Task: estimate the r²SCAN on HSE06 geometries result for substitutional F on the O site (F_O) in rutile TiO₂ (charge 0, spin 1/2, about Cs symmetry, nucleus: Ti with 6 O at 1.88 to 2.01 Å, 2.84 Å from the atom with the most spin) (remark: hardly checked against measurements for such a metal; the orbital term is left out, and may be large; in a test radical the isotropic part was over 25% off the all-electron value).
Answer: axial component of the ⁴⁷Ti hyperfine tensor, (A∥ − a_iso)/2 -2.19 MHz